Computed values

We ran RPBE on an isolated sheet of monoclinic ordered Ti0.5Zr0.5Te2 (#10) (1 monolayer) and found that its work function is 4.7 eV.

We ran AM05 on monoclinic Rb2N2O3Se3 (#6) (remark: doubtful) and found that its m_h* (harmonic average over directions) is 2.621 mₑ.